First-principles data

Formula, System, Theory, Remark, Result
amorphous Ga-Zn-O with Ga:Zn = 5:1, "O atom (bonded to 3 Ga; 3.40 Å from the defect) at an O vacancy (charge 0; the missing O was bonded to 2 Ga and 1 Zn; nearest metals Ga at 1.6 Å, Ga at 1.8 Å, Zn at 2.5 Å, Ga at 3.0 Å and Ga at 3.3 Å)", LAK on r²SCAN geometries, such values missed their lab check; a learned potential made the glass, ¹⁷O NMR quadrupolar coupling parameter C_Q 5.06 MHz
amorphous In-Ga-Zn oxide (In:Ga:Zn = 3:1:1), "O atom (bonded to 1 In, 1 Ga and 1 Zn; 2.91 Å from the defect) at interstitial H (charge -1; as H on metal; nearest metals In at 1.8 Å, In at 2.2 Å, Ga at 2.9 Å, In at 3.0 Å and Zn at 3.7 Å)", r2SCAN meta-GGA, "such values missed their lab check; a learned potential made the glass; usually not the lowest form at this charge; includes a lasting rearrangement of the glass; the sign means little, as η is near 1", ¹⁷O NMR quadrupolar coupling parameter C_Q 4.34 MHz; EFG asymmetry parameter η 0.91
amorphous In-Ga-O with In:Ga = 1:1, "O atom (bonded to 1 In and 2 Ga at 1.82 to 2.26 Å), pristine structure from quench run 3", HSE06 on r²SCAN geometries, such values missed their lab check; a learned potential made the glass, ¹⁷O NMR quadrupolar coupling parameter C_Q 6.59 MHz
InGaZnO4 quenched into the amorphous state at 3 K ps⁻¹, "O atom (bonded to 2 In and 1 Ga; to 2 In and 2 Ga without the defect; 2.53 Å from the defect) at an O vacancy holding one H (charge -1; as H on metal; the missing O was bonded to 3 Ga; nearest metals Ga at 1.9 Å, Ga at 2.4 Å, Ga at 2.5 Å, Ga at 2.7 Å and Zn at 3.4 Å)", r2SCAN meta-GGA, "such values missed their lab check; a learned potential made the glass; it may ionize in a larger cell; metals trap two of the electrons, and in HSE06 such forms are almost never as stable as charge +1", ¹⁷O NMR quadrupolar coupling parameter C_Q 4.07 MHz; EFG asymmetry parameter η 0.41
"amorphous mixed oxide of indium, gallium and zinc in the atomic proportions 10:1:1", "O atom (bonded to 4 In; 3.14 Å from the defect) at an O vacancy holding two H (charge +2; as one H on metal and a hydroxyl; the missing O was bonded to 4 In; nearest metals In at 2.1 Å, In at 2.2 Å, In at 2.3 Å, In at 2.3 Å and In at 3.4 Å)", HSE06 on r²SCAN geometries, "such values missed their lab check; a learned potential made the glass; the sign means little, as η is near 1", ¹⁷O NMR quadrupolar coupling parameter C_Q -1.59 MHz
amorphous In-Ga-O with In:Ga = 1:5, "O atom (bonded to 3 Ga at 1.85 to 1.96 Å) (the higher in coupling of 2 such), pristine structure from quench run 1", HSE06 on r²SCAN geometries, such values missed their lab check; a learned potential made the glass, ¹⁷O NMR quadrupolar coupling parameter C_Q 5.14 MHz
amorphous In-Ga-O with In:Ga = 2:1, "O atom (bonded to 4 In; 3.08 Å from the defect) at an O vacancy holding one H (charge +1; as H on metal; the missing O was bonded to 2 In and 1 Ga; nearest metals In at 1.9 Å, In at 2.1 Å, Ga at 2.6 Å, Ga at 3.1 Å and Ga at 3.3 Å)", r2SCAN meta-GGA, such values missed their lab check; a learned potential made the glass, ¹⁷O NMR quadrupolar coupling parameter C_Q 1.66 MHz; EFG asymmetry parameter η 0.71
"amorphous mixed oxide of indium, gallium and zinc in the atomic proportions 1:2:1", "O atom (bonded to 1 In and 2 Ga; 2.77 Å from the defect) at an O vacancy holding one H (charge -1; as H on metal; the missing O was bonded to 1 In and 2 Ga; nearest metals Ga at 1.9 Å, In at 2.5 Å, Ga at 2.7 Å, In at 3.0 Å and In at 3.6 Å)", r2SCAN meta-GGA, "such values missed their lab check; a learned potential made the glass; metals trap two of the electrons, and in HSE06 such forms are almost never as stable as charge +1; includes a lasting rearrangement of the glass", ¹⁷O NMR quadrupolar coupling parameter C_Q 4.73 MHz; EFG asymmetry parameter η 0.67